Computed values

[DFT-r2SCAN] tetragonal Hf1 Ni1 Ta1 (P4/mbm, no. 127): density = 14.08 g/cm³, energy above competing phases = 82 meV/atom, cohesive energy = 6.58 eV/atom, states at Fermi level = 0.94 per eV per atom
[r²SCAN+rVV10] Sn3W4S11 (P-3): bulk modulus = 36 GPa